First-principles data

Q: What does DFT-r2SCAN give for neutral antisite vanadium on the titanium sublattice in AuVTi2 (P42/mmc) (32 atoms/cell)?
A: The mean outward shift of the defect site's first shell of neighbours is -0.021 Å and the largest shift of a host atom is 0.075 Å.

Q: What does DFT-HSE06 give for a neutral zinc vacancy in ZnRh4Ge2 (P4/mmm) (28 atoms/cell)?
A: The density of states within about 0.4 eV of the Fermi level is 0.331 states/eV per atom.